Computed values

ferroelectric orthorhombic HfO2, complex of substitutional Sc on the Hf site and substitutional Ta on the Hf site, charge +1, spin 1/2, about C1 symmetry, nucleus: Ta with 7 O at 1.89 to 2.21 Å, part of the defect, 3.48 Å from the atom with the most spin; r²SCAN on HSE06 geometries (remark: transition-metal guests' couplings missed their lab check; the electron may be partly the host's own; the isotropic part lacks core polarization; in a test radical the isotropic part was over 25% off the all-electron value); ¹⁸¹Ta anisotropic hyperfine parameter b (A∥ = a + 2b): 0.12 MHz
HfZrO4 (space group Pc), Sr on Hf's site next to Ta on Hf's site, polar orthorhombic phase, Hf and Zr in alternate (001) planes, charge 0, spin 1/2, about C1 symmetry, nucleus: Ta with 7 O at 1.85 to 2.28 Å, part of the defect, 3.74 Å from the atom with the most spin; PBEsol on HSE06 geometries (remark: transition-metal guests' couplings missed their lab check; this charge is never the stable one; the isotropic part lacks core polarization); ¹⁸¹Ta anisotropic hyperfine parameter b (A∥ = a + 2b): 0.08 MHz